PBEsol on r2SCAN geometries predicts that Li migration by the vacancy mechanism in ZrSi2 [Cmcm] (on Si's site, paired with a vacancy of Si, axes c < a < b) (remark: not checked against measurements) has a solute–vacancy binding energy (positive = attractive) of -0.22 eV. r2SCAN with a full core hole predicts that an O atom (neighbours Ga at 1.93 Å (which has 4 O), Ga at 2.01 Å (4 O), Zn at 2.10 Å (4 O), Zn at 2.12 Å (4 O); 2.54 Å from the defect) at an O vacancy (charge +2; the missing O was bonded to 2 Ga and 1 Zn; nearest metals Ga at 2.0 Å, Ga at 2.4 Å, Zn at 2.9 Å, Ga at 3.0 Å and Zn at 3.7 Å) in amorphous Ga-Zn oxide (Ga:Zn = 2:1) (1 eV broadening, energy scale calibrated to ZnO's measured peak) (remark: not checked against measurements; a learned potential made the glass; includes a lasting rearrangement of the glass) has an O K-edge σ$_{abs}$ at peak 1 of 3 of 1.93 Mb, an oxygen K-edge photoabsorption cross section at peak 2 of 3 of 0.75 Mb and an O K-edge XAS peak height (absolute cross section, 3rd of 3 peaks) of 0.48 Mb. RPBE on r2SCAN geometries gives vanadium incorporated on the Sc sublattice in AlSc [#221] (remark: not checked against measurements) a solution energy of V relative to bulk V and bulk Sc of 1.29 eV. B2GP-PLYP-D3(BJ)//ωB97X-D3(BJ) predicts that gaseous BMe3(SMe2) (name: (dimethyl sulfide)trimethylboron) (remark: not checked against measurements) has a vertical ionization energy of 9.43 eV and an adiabatic IE of 8.37 eV. r2SCAN meta-GGA predicts that an In atom (neighbours O at 2.08, 2.12 and 2.14 Å; nearest metal Zn at 3.08 Å; 2.92 Å from the defect) with the most spin in its sphere at an O vacancy holding one H (charge 0; as H on metal; the missing O was bonded to 2 Ga and 1 Zn; nearest metals Ga at 1.8 Å, Ga at 1.8 Å, In at 3.0 Å, Zn at 3.1 Å and Zn at 4.0 Å) in amorphous InGaZnO$_4$ with a low mass density of 5.24 g cm⁻³ (remark: a learned potential made the glass; this form is never the stable one in HSE06) has a s contribution to the local spin moment in the PAW sphere of 0.223 electrons, a p-projected spin density integrated over the atomic PAW sphere of 0.107 electrons and a d spin density integrated over the atom's PAW sphere of -0.007 electrons. ωB97M-V//r2SCAN+rVV10 predicts that the reaction O-Ti(NMe2)3* + H2O → O-Ti(NMe2)2(OH)* + HNMe2 (co-reactant's ligand exchange; following O-H* + Ti(NMe2)4 → O-Ti(NMe2)3* + HNMe2; the grafted Ti is bonded to two O and one OH of the surface) on amorphous Ta2O5 with 4.7 OH per nm² (1.27 nm² cell) (remark: not checked against measurements; one patch of a glass that a learned potential made) has an E$_{ads}$ before reaction (negative = bound) of -0.77 eV and a best-site reaction energy including product desorption, from separated reactants to separated products (best of the sites found) of -1.30 eV. HSE06 hybrid DFT predicts that the point defect $\mathrm{Tc_{In}}$ in bixbyite In$_2$O$_3$ (on the In site with 6 O neighbours at a mean 2.19 Å, net spin 1 μB at charge +3 and 2 μB at charge +2) has a ΔQ (+3/+2) of 2.31 amu^½ Å and a peak atomic displacement for the +3/+2 charge-state pair of 0.18 Å. HSE06 hybrid DFT gives C on Si's site next to Hf on Si's site in β-Si3N4 [P63/m] (net spin 1 μB at charge +1 and 0 μB at charge 0, in a metastable form at charge 0) (remark: such values missed their lab check) a relaxation energy in charge state +1, from the equilibrium geometry of charge state 0 of 0.90 eV, a Huang–Rhys factor S for relaxation in charge state +1 from the geometry of charge state 0 of 20, an effective vibrational energy ħΩ of the charge +1 state along the +1/0 configuration coordinate of 38 meV, a relaxation energy in charge state 0, from the equilibrium geometry of charge state +1 of 1.01 eV, a Huang–Rhys factor S for relaxation in charge state 0 from the geometry of charge state +1 of 21 and an effective vibrational energy ħΩ of the charge 0 state along the +1/0 configuration coordinate of 40 meV. optB88-vdW//rev-vdW-DF2 gives the reaction Al(C2H5)3* → Al(C2H5)2* + C2H5* on Al/Ni-terminated NiAl(110) precovered with 1.2 acac per nm² (1.64 nm² cell, acac: acetylacetonate) (remark: the same calculation in rev-vdW-DF2 missed its lab check on clean surfaces' barriers) a forward activation barrier from the adsorbed reactant of 0.39 eV and an apparent activation energy relative to the gas-phase reactant of -1.02 eV. r2SCAN+rVV10 gives Cl$_2$ on NH-terminated θ-TaN(0001), a complete NH layer occupying the next N sites (coverage 1.12 per nm², intact) (remark: an idealized termination; at best metastable, as a reacted form is lower in r2SCAN+rVV10) a sum of the net atomic Bader charges over the adsorbate of -0.41 e and an adsorbate-induced work-function shift, Δφ of 2.14 eV. HISS gives Zr on Si's site next to interstitial H in α-quartz SiO2 [P3221] (net spin 1 μB at charge 0 and 0 μB at charge -1, in a metastable form at charge -1) (remark: one charge is never the lowest (negative U)) a ΔQ (0/-1) of 10.94 amu^½ Å and a peak atomic displacement for the 0/-1 charge-state pair of 1.41 Å. r2SCAN meta-GGA predicts that the $\mathrm{Sb_{Si}}$–$\mathrm{S_{Si}}$ pair in Si-I (in its lowest form at each charge) has a (0/+1) thermodynamic transition level above the valence band edge of 0.71 eV, a pressure coefficient of ε(+1/0) − E$_V$ of -7 meV/GPa and a pressure coefficient of E$_C$ − ε(+1/0) of -11 meV/GPa. dielectric-dependent range-separated hybrid r2SCAN predicts that Nb adsorbed on free-standing single-layer 2H-MoS$_2$ (remark: a charge is only barely stable) has a q$_{max}$ (stable charge states) of 2 e and a minimum stable charge state of -1 e. r2SCAN ΔSCF on r2SCAN+rVV10 geometries predicts that a C atom (bonded to O and Co) of intact adsorbed CoCp(CO)2 on pristine ($\bar{1}$11) facet of m-HfO$_2$ (coverage 0.76 per nm²) (remark: its lab check passed, but had no case like this; less sure, as electrons probably drifted into a level that the hole pulls down) has a C 1s binding energy (referenced to the vacuum level of the adsorbate-free surface, calibrated to one measured line) of 291.58 eV. PBEsol on HSE06 geometries gives the point defect $\mathrm{Y_{Si}}$ in zinc blende Si$_{0.5}$Ge$_{0.5}$ (an ordered alloy, charge 0, spin 1/2, about Cs symmetry, nucleus: Si with 4 Ge at 2.39 to 2.42 Å and 1 Y at 3.33 Å, 2.39 Å from the atom with the most spin) (remark: sensitive to the k-mesh) a N↑ − N↓ in the atom's Voronoi cell of 0.015 electrons. r2SCAN ΔSCF on HSE06 geometries predicts that an In atom (bonded to 5 O at 2.06 to 2.19 Å; 2.3 Å from the defect's centre; 2.1 Å into the amorphous InGaZn4O7 from the interface) at an O vacancy (charge 0; 1.4 Å into the amorphous InGaZn4O7 from the interface) in a stack of all-amorphous Al$_2$O$_3$-on-InGaZn$_4$O$_7$ stack (remark: atoms' shifts narrowly missed their lab check; one small model of the interface) has a ΔBE(In 3d) vs. the interior mean of defect-free amorphous InGaZn$_4$O$_7$ of -0.19 eV.